DFT results

Calculations on a two-atom system of uncharged Se and Bi in free space (lowest electronic state found, positive when Bi carries the partial positive charge) with scalar-relativistic r2SCAN yield a net electric dipole at a pair distance of 0.8 Å of -2.07 D, a net electric dipole at a pair distance of 0.9 Å of -1.51 D, a net electric dipole at a pair distance of 1 Å of -1.10 D, a net electric dipole at a pair distance of 1.1 Å of -0.88 D, a net electric dipole at a pair distance of 1.2 Å of -0.79 D and a net electric dipole at a pair distance of 1.3 Å of -0.75 D.

With scalar-relativistic r2SCAN, we obtain for a two-atom system of uncharged In and Pt in free space (lowest electronic state found, positive when Pt carries the partial positive charge) a net electric dipole at a pair distance of 0.4 Å of 1.67 D, a net electric dipole at a pair distance of 0.45 Å of 0.46 D, a net electric dipole at a pair distance of 0.5 Å of -1.51 D, a net electric dipole at a pair distance of 0.6 Å of 0.93 D, a net electric dipole at a pair distance of 0.7 Å of -1.18 D and a net electric dipole at a pair distance of 0.8 Å of -0.82 D.

Calculations on a two-atom system of uncharged Co and In in free space (lowest electronic state found, positive when In carries the partial positive charge) with scalar-relativistic r2SCAN yield a net electric dipole at a pair distance of 2.2 Å of -0.13 D.

With PBE0-D3(BJ), we obtain for gaseous cyclo[CH(CH3)CH2CH2CH2CH2] a μ of 0.10 D, a HOMO energy (E_HOMO) of -8.66 eV, a theoretical E_LUMO − E_HOMO of 8.52 eV, a ZPE of 443.2 kJ mol⁻¹ and an entropy S°(T) at T = 298 K of 331 J/(mol K).

With ωB97M-V without VV10//ωB97X-D3(BJ), we obtain for gaseous AlF2(NH2) (name: amidodifluoroaluminium) an electric dipole moment of 2.50 D.

With ωB97M-V without VV10//ωB97X-D3(BJ), we obtain for gaseous Si(O)HBr (name: bromohydridooxosilicon) an electric dipole moment of 3.52 D.

With ωB97M-V without VV10//ωB97X-D3(BJ), we obtain for gaseous PCl2(OtBu) (name: (tert-butoxy)dichlorophosphine) an electric dipole moment of 2.91 D.

With PBE0-D3(BJ), we obtain for gaseous Sc(tBu)Cl2 a molecular dipole moment of 3.38 D, an E(HOMO) of -6.55 eV, a theoretical ΔE_HOMO-LUMO of 4.49 eV, a zero-point vibrational energy of 317.8 kJ mol⁻¹, an entropy at 298 K and standard pressure of 435 J/(mol K) and a harmonic frequency of the strongest IR band of 463 cm^-1.

Calculations on gaseous MoO2(SiH3)Cl with ωB97X-D3(BJ) (remark: a species has a lower, rearranged form) yield an electric dipole moment of 1.82 D.

Calculations on gaseous NiMe2(cod) (cod: 1,5-cyclooctadiene) with PBE0-D3(BJ) yield a molecular dipole moment of 4.00 D, an E(HOMO) of -5.97 eV, a theoretical ΔE_HOMO-LUMO of 5.00 eV, a zero-point vibrational energy of 671.8 kJ mol⁻¹, an entropy at 298 K and standard pressure of 446 J/(mol K) and a harmonic frequency of the strongest IR band of 3007 cm^-1.

Calculations on a two-atom system of uncharged Pd and Cs in free space (lowest electronic state found, positive when Cs carries the partial positive charge) with scalar-relativistic r2SCAN yield a net electric dipole at a pair distance of 0.8 Å of 0.73 D, a net electric dipole at a pair distance of 0.9 Å of -1.82 D, a net electric dipole at a pair distance of 1 Å of 1.08 D, a net electric dipole at a pair distance of 1.1 Å of 2.22 D, a net electric dipole at a pair distance of 1.2 Å of 2.86 D and a net electric dipole at a pair distance of 1.3 Å of 3.28 D.

With ωB97M-V without VV10//ωB97X-D3(BJ), we obtain for gaseous MoCl5(NHMe2) (name: pentachloro(dimethylamine)molybdenum) an electric dipole moment of 3.79 D.

With scalar-relativistic r2SCAN, we obtain for a two-atom system of uncharged Mg and Ar in free space (lowest electronic state found, positive when Ar carries the partial positive charge) a net electric dipole at a pair distance of 0.9 Å of 3.50 D, a net electric dipole at a pair distance of 1 Å of 3.54 D, a net electric dipole at a pair distance of 1.1 Å of 3.70 D, a net electric dipole at a pair distance of 1.2 Å of 3.96 D, a net electric dipole at a pair distance of 1.3 Å of 4.21 D and a net electric dipole at a pair distance of 1.4 Å of 4.41 D.

Calculations on gaseous CHFClBr (name: bromochlorofluoromethane) with ωB97M-V without VV10//ωB97X-D3(BJ) yield an electric dipole moment of 1.20 D and an isotropic static electronic polarizability of 7.65 Å3.

With scalar-relativistic r2SCAN, we obtain for a two-atom system of uncharged F and Nb in free space (lowest electronic state found, positive when Nb carries the partial positive charge) a net electric dipole at a pair distance of 0.2 Å of 2.21 D, a net electric dipole at a pair distance of 0.25 Å of 2.55 D, a net electric dipole at a pair distance of 0.3 Å of 2.93 D, a net electric dipole at a pair distance of 0.35 Å of 3.18 D, a net electric dipole at a pair distance of 0.4 Å of 3.23 D and a net electric dipole at a pair distance of 0.45 Å of 3.08 D.

With ωB97M-V without VV10//ωB97X-D3(BJ), we obtain for gaseous FeO(OH) (name: hydroxooxoiron) (remark: a ground state's spin is unsure) an electric dipole moment of 3.03 D.

With PBE0-D3(BJ), we obtain for gaseous TiCp(OEt)3 a molecular dipole moment of 1.71 D, an E(HOMO) of -6.81 eV, a theoretical ΔE_HOMO-LUMO of 6.24 eV, a zero-point vibrational energy of 776.8 kJ mol⁻¹, an entropy at 298 K and standard pressure of 585 J/(mol K) and a harmonic frequency of the strongest IR band of 1182 cm^-1.

Calculations on an isolated pair of neutral Nb and Ta atoms (lowest electronic state found, positive if the Ta end is positive) with scalar-relativistic r2SCAN yield a net electric dipole at a pair distance of 1.4 Å of -0.06 D, a net electric dipole at a pair distance of 1.5 Å of 0.02 D, a net electric dipole at a pair distance of 1.6 Å of -2.20 D, a net electric dipole at a pair distance of 1.8 Å of -1.98 D and a net electric dipole at a pair distance of 2 Å of -1.98 D.

With PBE0-D3(BJ), we obtain for gaseous SbMe2(nPr) a molecular dipole moment of 0.71 D, an E(HOMO) of -6.34 eV, a theoretical ΔE_HOMO-LUMO of 6.16 eV, a zero-point vibrational energy of 435.4 kJ mol⁻¹, an entropy at 298 K and standard pressure of 426 J/(mol K) and a harmonic frequency of the strongest IR band of 3115 cm^-1.

With ωB97X-D3(BJ), we obtain for gaseous IrH(CH2CHCH2)(OH)(CO)3 an electric dipole moment of 2.48 D.

Calculations on a two-atom system of uncharged Li and Xe in free space (lowest electronic state found, positive when Xe carries the partial positive charge) with scalar-relativistic r2SCAN yield a net electric dipole at a pair distance of 0.8 Å of 1.47 D, a net electric dipole at a pair distance of 0.9 Å of 2.55 D, a net electric dipole at a pair distance of 1 Å of 3.11 D, a net electric dipole at a pair distance of 1.1 Å of 3.32 D, a net electric dipole at a pair distance of 1.2 Å of 3.48 D and a net electric dipole at a pair distance of 1.3 Å of 3.66 D.

With ωB97X-D3(BJ), we obtain for gaseous RuO2(NH2O)(OH) an electric dipole moment of 3.83 D.

With ωB97M-V without VV10//ωB97X-D3(BJ), we obtain for gaseous Li(OAc) (name: (acetato)lithium) an electric dipole moment of 3.29 D.

With ωB97M-V without VV10//ωB97X-D3(BJ), we obtain for gaseous TeO2Br (name: bromodioxotellurium) an electric dipole moment of 2.95 D.